methylated amorphous SiO2 (a model of SiOCH), with 2.8 Si-CH3 and 1.4 OH per nm², reaction Ru(C6H6)(chd) → Ru(C6H6)* + chd (with further changes of bonds; Ru(C6H6)(chd) = (benzene)(1,3-cyclohexadiene)ruthenium), 1.45 nm² cell, gas at 10 Pa / transition-state theory on HSE06-D3(BJ)//r²SCAN+rVV10 (remark: r2SCAN+rVV10 missed its lab check on sticking probabilities; a lower path may exist; one patch of a glass that a learned potential made; other bonds change too; the slab may have a lower form; with estimated vibrations) / log10 of the rate constant of the reaction from the adsorbed state in s⁻¹ (250 °C) -9.4